First-principles data

crystal  symmetry  theory  remark  result
Ge2Sb2Se5  P-3m1  the study of doping limits (r2SCAN+rVV10, against HSE06's band edges)  -  depth of the n-type pinning level below the bottom of the conduction band 0.53 eV; p-type Fermi-level pinning energy above the valence-band maximum 0.04 eV; min(n-type doping limit below CBM, p-type doping limit above VBM) 0.04 eV
Dy4AsTe3 (201) surface  #65  DFT (r2SCAN)  on (201), with the saddle 0.13 eV below the gas  ΔE‡_diss from H2O(g) (r²SCAN) 0.00 eV
δ-TiH2  #225  DFT (r2SCAN)  the magnetic order is undecided  net magnetization 0.07 μ_B/atom
ScNiB2  Pnma  DFT (r2SCAN)  -  net magnetization 0.00 μ_B/atom